We ran DFT-PBEsol on the band of the Si-H stretch of SiH bonded to two Si and Sn (one mode per cell) at the reacting site before the step H* + H* → H2(g) (at the two atoms of one dimer (Si-H and Sn-H)) on Si(001)-2×1 without spectator adsorbates (2.4 nm² cell) (remark: not checked against measurements) and found that its absolute IR intensity A per cell (E-field perpendicular to the surface) is 8.4 km/mol.
We ran RPBE//r2SCAN+rVV10 on the etch step *ZnF + *O + HF(g) + HF(g) → *ZnF-F + *O-H + HF(g), where F is shared with Zn and Zn (HF splitting its H-F bond over ZnF and O, with a second HF as the proton's relay) on fluorinated wurtzite ZnO(10-10), with 11.9 F per nm² (at a site with one Zn that starts bonded to O at 1.88, O at 1.93, O at 1.99 and F at 2.05 Å, 1.34 nm² cell) (remark: not checked against measurements; a barrierless path may exist; a higher saddle may lie on the way; the saddle covers only a later part of the step; the saddle may be that of another motion; the surface is metastable, as it has a lower form) and found that its activation energy relative to the start of the reaction path is 0.07 eV, its barrier height relative to the separated reactants is -0.59 eV and its effective barrier (largest energy rise from an earlier to a later state along the pathway, including desorption) is 0.48 eV.
We ran RPBE//rev-vdW-DF2 on SiCl<sub>4</sub> on Cl-precovered (6.2 Cl/nm²) Ru/Si-terminated CsCl-type RuSi(110) (0.97 nm² cell) (remark: the same calculation in rev-vdW-DF2 missed its lab check on clean surfaces) and found that its adsorption energy E<sub>ads</sub> (negative = bound) is 0.20 eV and its shift in adsorption energy vs. the clean surface (positive if weaker) is -0.20 eV.
We ran HSE06 on r2SCAN geometries on an O atom (bonded to 2 Ga and 1 Zn; 2.75 Å from the defect) at interstitial H (charge -1; as a hydroxyl; nearest metals Ga at 2.5 Å, Zn at 2.6 Å, Zn at 2.7 Å, Ga at 2.7 Å and Ga at 3.6 Å) in amorphous gallium zinc oxide with an atomic Ga:Zn ratio of 1:1 (remark: such values missed their lab check; a learned potential made the glass; metals trap two of the electrons; includes a lasting rearrangement of the glass) and found that its ¹⁷O C_Q is 5.05 MHz.